We ran one-shot HSE06 on r2SCAN+rVV10 orbitals and geometries on a slab model of the monoclinic ZrO₂ (001) surface (P21/c, free-standing, 6 cation layers) ((2×1) surface supercell, unpassivated, 1 Nb_Zr + 1 N_O per 54 Å², dopants in the top cation layer) (remark: not checked against measurements) and found that its solution energy of niobium for host + monoclinic NbON → Nb-doped host + monoclinic ZrO₂ is -0.199 eV per Nb.